With r2SCAN, we obtain for an O vacancy with added 2 H near the interface of amorphous Al2O3 on amorphous SiO2 (0.5 Å into the amorphous SiO2 from interface 1) (remark: one site in one model; the same calculation in HSE06 missed its lab check) a transition level above valence band of amorphous Al2O3 (0/-2) of 4.19 eV.